Computed values

r²SCAN on r²SCAN+rVV10 geometries gives a Br atom (bonded to O of the surface) of reacted Br2 (split into Br (on Hf) and Br (on O)) on pristine (-111) facet of m-HfO2 (coverage 0.76 per nm²) (remark: other products may be lower) an atoms-in-molecules (AIM) charge on Br in the ground state of 0.29 e.

r²SCAN on r²SCAN+rVV10 geometries gives a Br atom (bonded to 2 La of the surface; accepting an H bond from O) of reacted HBr (split into Br (on La) and H (on O)) on clean hexagonal La2O3(0001) (coverage 0.83 per nm²) (remark: other products may be lower) an atoms-in-molecules (AIM) charge on Br in the ground state of -0.77 e.

r²SCAN on r²SCAN+rVV10 geometries predicts that a Br atom (in AlBr; bonded to Al) of the adsorbed product of the step O-H* + O-AlBr2* → (O)2AlBr* + HBr (earlier: AlBr3 monomer binds at O-H and loses Br as HBr) on amorphous SiO2 surface with OH at an areal density of 4.1 nm⁻² (coverage 0.69 per nm²) (remark: one small patch, and a learned potential made the glass; the surface is metastable, as it has a lower form; the product may have lower forms) has an atoms-in-molecules (AIM) charge on Br in the ground state of -0.77 e, a Br Bader charge (core-hole state, incl. hole charge) of 0.07 e and an adsorbate Bader electron gain in the core-hole state (overstates charge transfer) of 0.15.

r²SCAN gives Br migration by the interstitial mechanism in Ni3Si (Pm-3m) (at rest Br takes a site of Si and pushes that atom out, at the highest saddle for diffusion in three dimensions, Br next to 6 Ni and 1 Si, host Ni displaced off the lattice sites) a net Bader charge of bromine of -0.36 e and a V_Bader(Br) of 14.1 Å3.